- reaction N2* → 2 N* on Si-terminated hexagonal MoSi2(10-11): harmonic transition-state theory on r2SCAN+rVV10//rev-vdW-DF2 (remark: the same calculation in rev-vdW-DF2 missed its lab check on barriers; the surface itself rearranges) log10 of the rate constant of the forward reaction in s⁻¹ at 200 °C 5.0, log10 of the rate constant of the forward reaction in s⁻¹ at 300 °C 6.3, log10 of the rate constant of the forward reaction in s⁻¹ at 400 °C 7.2
- Mo(CO)₅* → Mo(CO)₄* + CO* on Mo(321): harmonic transition-state theory on rev-vdW-DF2 (remark: this method missed its lab check on barriers; the barrier may be too low, as DFT didn't follow the whole path) log10 of the rate constant of the forward reaction in s⁻¹ at 200 °C 10.7, log10 of the rate constant of the forward reaction in s⁻¹ at 300 °C 11.1, log10 of the rate constant of the forward reaction in s⁻¹ at 400 °C 11.4, common logarithm of the rate constant of the back reaction in s⁻¹ per site, at 300 °C and unit coverages 1.6
- AlF* + H* → Al* + HF* on the Ir(111) surface: harmonic transition-state theory on r2SCAN+rVV10//rev-vdW-DF2 (remark: the same calculation in rev-vdW-DF2 missed its lab check on barriers; a lower minimum lies just before the saddle; no saddle was found on the path) log10 of the forward rate constant in site⁻¹ s⁻¹ at 200 °C and unit coverages -14.4, log10 of the forward rate constant in site⁻¹ s⁻¹ at 300 °C and unit coverages -9.2, log10 of the forward rate constant in site⁻¹ s⁻¹ at 400 °C and unit coverages -5.6
- reaction Ru(tmm)* → Ru* + tmm* on Ru(0001), tmm: trimethylenemethane: harmonic transition-state theory on rev-vdW-DF2 (remark: this method missed its lab check on barriers) log10 of the rate constant of the forward reaction in s⁻¹ at 200 °C 6.6, log10 of the rate constant of the forward reaction in s⁻¹ at 300 °C 7.6, log10 of the rate constant of the forward reaction in s⁻¹ at 400 °C 8.4, common logarithm of the rate constant of the back reaction in s⁻¹ per site, at 300 °C and unit coverages 5.6
- H atom transfer from adsorbed SiHF to the Si-terminated NiSi₂(111) surface, leaving SiF*: harmonic transition-state theory on rev-vdW-DF2 (remark: this method missed its lab check on barriers) log10 of the rate constant of the forward reaction in s⁻¹ at 200 °C 9.2, log10 of the rate constant of the forward reaction in s⁻¹ at 300 °C 9.9, log10 of the rate constant of the forward reaction in s⁻¹ at 400 °C 10.4, common logarithm of the rate constant of the back reaction in s⁻¹ per site, at 300 °C and unit coverages 10.3
- Cl transfer from adsorbed TiCl₂ to the Si/Ti-terminated C54-TiSi₂(131) surface (unit cell with a < b < c) to give TiCl* and Cl*: harmonic transition-state theory on r2SCAN+rVV10//rev-vdW-DF2 (remark: the same calculation in rev-vdW-DF2 missed its lab check on barriers; the saddle has no imaginary mode on a rigid slab) log10 of the rate constant of the forward reaction in s⁻¹ at 200 °C -0.7, log10 of the rate constant of the forward reaction in s⁻¹ at 300 °C 1.6, log10 of the rate constant of the forward reaction in s⁻¹ at 400 °C 3.3, common logarithm of the rate constant of the back reaction in s⁻¹ per site, at 300 °C and unit coverages 9.2
- dissociation of adsorbed O₃ into adsorbed O₂ and O on Rh(211): harmonic transition-state theory on RPBE//rev-vdW-DF2 (remark: it probably has a faster way to split; no saddle, as the path falls straight to the products) log10 of the rate constant of the forward reaction in s⁻¹ at 200 °C 6.2, log10 of the rate constant of the forward reaction in s⁻¹ at 300 °C 7.2, log10 of the rate constant of the forward reaction in s⁻¹ at 400 °C 7.8, common logarithm of the rate constant of the back reaction in s⁻¹ per site, at 300 °C and unit coverages -15.6, log10 of the probability of reaction per surface impingement from the gas at 300 °C 0.0
- decomposition of adsorbed Ti(CH₃C(CH₂)CH₃)(CH₃)Cl₂ into adsorbed Ti(CH₃)Cl₂ and adsorbed CH₃C(CH₂)CH₃ on the Al-terminated (110) surface of Al₃Ti: harmonic transition-state theory on RPBE//rev-vdW-DF2 (remark: the saddle is mainly another motion than the bond's breaking) log10 of the rate constant of the forward reaction in s⁻¹ at 200 °C 4.6, log10 of the rate constant of the forward reaction in s⁻¹ at 300 °C 6.0, log10 of the rate constant of the forward reaction in s⁻¹ at 400 °C 7.0, common logarithm of the rate constant of the back reaction in s⁻¹ per site, at 300 °C and unit coverages 0.8
- transfer of one chlorine atom from adsorbed Mo(NH₂)Cl₄ to the Mo/N-terminated β-Mo₂N(001) surface to leave adsorbed Mo(NH₂)Cl₃: harmonic transition-state theory on optB88-vdW//rev-vdW-DF2 (remark: the same calculation in rev-vdW-DF2 missed its lab check on barriers) log10 of the rate constant of the forward reaction in s⁻¹ at 200 °C 10.3, log10 of the rate constant of the forward reaction in s⁻¹ at 300 °C 10.8, log10 of the rate constant of the forward reaction in s⁻¹ at 400 °C 11.1, common logarithm of the rate constant of the back reaction in s⁻¹ per site, at 300 °C and unit coverages 4.1
- transfer of one H atom from adsorbed cyclo[CH₂CH₂CH₂CHCH] to the surface, giving cyclo[CH₂CH₂CHCHCH]*, on the silicon-terminated (101̄2) facet of NbSi₂: harmonic transition-state theory on RPBE//rev-vdW-DF2 (remark: the barrier may be too low, as DFT didn't follow the whole path) log10 of the rate constant of the forward reaction in s⁻¹ at 200 °C 4.0, log10 of the rate constant of the forward reaction in s⁻¹ at 300 °C 5.6, log10 of the rate constant of the forward reaction in s⁻¹ at 400 °C 6.7, common logarithm of the rate constant of the back reaction in s⁻¹ per site, at 300 °C and unit coverages 5.7, log10 of the probability of reaction per surface impingement from the gas at 300 °C -12.2
- decomposition of surface-bound SiI₃N(CH₃)₂ to surface-bound N(CH₃)₂ and SiI₃ on silicon-terminated Mo₃Si(110): harmonic transition-state theory on optB88-vdW//rev-vdW-DF2 (remark: the same calculation in rev-vdW-DF2 missed its lab check on barriers; an adsorbate has partly split) log10 of the rate constant of the forward reaction in s⁻¹ at 200 °C 10.1, log10 of the rate constant of the forward reaction in s⁻¹ at 300 °C 10.7, log10 of the rate constant of the forward reaction in s⁻¹ at 400 °C 11.0
- dissociation of adsorbed SiH₂N(C(CH₃)(NCH(CH₃)₂))(CH(CH₃)₂) into adsorbed iPr-amd and adsorbed SiH₂ on Co/Si-terminated CoSi₂(110), iPr-amd: N,N'-diisopropylacetamidinate: harmonic transition-state theory on r2SCAN+rVV10//rev-vdW-DF2 (remark: the same calculation in rev-vdW-DF2 missed its lab check on barriers; the barrier may be too low, as DFT didn't follow the whole path) log10 of the rate constant of the forward reaction in s⁻¹ at 200 °C 7.0, log10 of the rate constant of the forward reaction in s⁻¹ at 300 °C 8.1, log10 of the rate constant of the forward reaction in s⁻¹ at 400 °C 8.8, common logarithm of the rate constant of the back reaction in s⁻¹ per site, at 300 °C and unit coverages 4.3
- the reaction SiH2Br* → SiH2* + Br* on Si-terminated TiSi(210) (axes b < c < a): harmonic transition-state theory on RPBE//rev-vdW-DF2 log10 of the rate constant of the forward reaction in s⁻¹ at 200 °C 12.0, log10 of the rate constant of the forward reaction in s⁻¹ at 300 °C 12.1, log10 of the rate constant of the forward reaction in s⁻¹ at 400 °C 12.2, common logarithm of the rate constant of the back reaction in s⁻¹ per site, at 300 °C and unit coverages 10.6
- dissociation of adsorbed CFO into adsorbed CO and F on Co(0001): harmonic transition-state theory on optB88-vdW//rev-vdW-DF2 (remark: the same calculation in rev-vdW-DF2 missed its lab check on barriers) log10 of the rate constant of the forward reaction in s⁻¹ at 200 °C 10.8, log10 of the rate constant of the forward reaction in s⁻¹ at 300 °C 11.2, log10 of the rate constant of the forward reaction in s⁻¹ at 400 °C 11.5, common logarithm of the rate constant of the back reaction in s⁻¹ per site, at 300 °C and unit coverages -1.5
- the reaction CH2OH* → CHOH* + H* on Al-terminated θ-CuAl2(001): harmonic transition-state theory on r2SCAN+rVV10//rev-vdW-DF2 (remark: the same calculation in rev-vdW-DF2 missed its lab check on barriers) log10 of the rate constant of the forward reaction in s⁻¹ at 200 °C -1.2, log10 of the rate constant of the forward reaction in s⁻¹ at 300 °C 1.2, log10 of the rate constant of the forward reaction in s⁻¹ at 400 °C 3.0, common logarithm of the rate constant of the back reaction in s⁻¹ per site, at 300 °C and unit coverages 0.0
- bond scission in Ta(CH₃)₂(NH₃)Cl₂* to give Ta(CH₃)₂Cl₂* and NH₃* on the N-terminated ε-TaN(101̄1) slab: harmonic transition-state theory on r2SCAN+rVV10//rev-vdW-DF2 (remark: the same calculation in rev-vdW-DF2 missed its lab check on barriers; a stray imaginary mode, so a lower structure may lie near) log10 of the rate constant of the forward reaction in s⁻¹ at 200 °C 4.2, log10 of the rate constant of the forward reaction in s⁻¹ at 300 °C 5.8, log10 of the rate constant of the forward reaction in s⁻¹ at 400 °C 7.0, common logarithm of the rate constant of the back reaction in s⁻¹ per site, at 300 °C and unit coverages -1.6